First-principles data

1. a free-standing (100) film of 5 cation layers cut from cubic (Fm-3m) HfO2, bare, held to its symmetry: PBEsol on r2SCAN+rVV10 geometries (remark: not checked against measurements) parent-crystal ΔE vs. bulk monoclinic (P21/c) 203.4 meV per cation
2. a free-standing (011) film of 8 cation layers cut from polar orthorhombic (Pca21) ZrO2, polar axis c, with 3 NH3 taken up on each face per 38 Å² cell: r2SCAN+rVV10 (remark: not checked against measurements) parent-crystal ΔE vs. bulk monoclinic (P21/c) 34.8 meV per cation
3. a free-standing (111) film of 5 cation layers cut from polar orthorhombic (Pca21) Hf0.5Zr0.5O2, polar axis c, Hf and Zr in alternate planes, with 4 × (O added as a peroxide) on each face per 45 Å² cell: PBEsol on r2SCAN+rVV10 geometries (remark: not checked against measurements) parent-crystal ΔE vs. bulk monoclinic (P21/c) 55.2 meV per cation, vacuum level difference between the polar faces (positive minus negative) -1.03 eV